Calculated properties

[r²SCAN with a full core hole] amorphous InGaZnO4, mean spectrum of 8 random O atoms, sample 2, generated by quenching, no defect introduced, smeared by 1 eV, energy axis anchored to the peak position measured for ZnO (remark: such values missed their lab check; a learned potential made the glass): oxygen K-edge XAS onset (0.25 Mb cross-section threshold) = 531.83 eV, center of gravity of the O K-edge absorption from 528 to 548 eV = 538.34 eV, position of the 1st of 2 absorption peaks at the O K edge = 533.5 eV, O K-edge absorption peak energy (2nd of 2 peaks) = 537.6 eV